{"formula": "RbScO2 (110) surface", "sg": "I-42d, #122", "case": "10.5 Å thick film", "xc": "SCAN+rVV10", "E_vac − E_CBM [eV]": 1.34}
{"formula": "Y2AuCuSi2 (11-20) surface", "sg": "P-6m2, #187", "case": "4.2 Å thick film", "xc": "r2SCAN", "E_vac − E_CBM [eV]": 3.72}
{"formula": "ZrSe2I2", "case": "Zr-site Hf in a sheet, 25% Hf doping", "xc": "LDA", "E_vac − E_CBM [eV]": 4.70}
{"formula": "HfGeO4 (110) surface", "sg": "I41/amd, #141", "case": "11.8 Å thick film", "xc": "HSE06", "E_vac − E_CBM [eV]": 3.60}
{"formula": "LuBiO3 (11-20) surface", "sg": "R3c, #161", "case": "11.8 Å thick film", "xc": "r2SCAN", "E_vac − E_CBM [eV]": 3.05}
{"formula": "Li2AgAsS4 (100) surface", "sg": "I-42m, #121", "case": "8.3 Å thick film", "xc": "r2SCAN", "E_vac − E_CBM [eV]": 4.84}
{"formula": "MgSbSe2I (010) surface", "sg": "C2/m, #12", "case": "4.0 Å thick film", "xc": "r2SCAN", "E_vac − E_CBM [eV]": 3.86}
{"formula": "Mg2SSe (010) surface", "sg": "Pmmn, #59", "case": "21.3 Å thick film", "xc": "optB86b-vdW", "E_vac − E_CBM [eV]": 3.14}
{"formula": "MgCdSSe (110) surface", "sg": "P4/mmm, #123", "case": "8.2 Å thick film", "xc": "r2SCAN+SOC", "E_vac − E_CBM [eV]": 4.68}
{"formula": "In3Al2P4As (100) surface", "sg": "C2, #5", "case": "4.5 Å thick film", "xc": "PBEsol", "E_vac − E_CBM [eV]": 4.66}
{"formula": "KIrF6 (11-20) surface", "sg": "R-3m, #166", "case": "15.2 Å thick film", "xc": "r2SCAN", "E_vac − E_CBM [eV]": 7.24}
{"formula": "InAlAs2 (11-20) surface", "sg": "P3m1, #156", "case": "12.4 Å thick film", "xc": "HSE06", "E_vac − E_CBM [eV]": 3.72}
{"formula": "β-Ca3N2 (10-10) surface", "case": "7.1 Å thick film", "xc": "TASK", "E_vac − E_CBM [eV]": 0.77}
{"formula": "PbCuF4 (010) surface", "sg": "C2/m, #12", "case": "8.6 Å thick film", "xc": "PBEsol", "E_vac − E_CBM [eV]": 6.94}
{"formula": "Ba2Y2O5", "sg": "C2/m", "case": "(010) surface, 6.4 Å film", "xc": "PBEsol", "E_vac − E_CBM [eV]": 1.22}
{"formula": "HgZnSe2 (100) surface", "sg": "Pna21, #33", "case": "10.7 Å thick film", "xc": "HLE16", "E_vac − E_CBM [eV]": 5.41}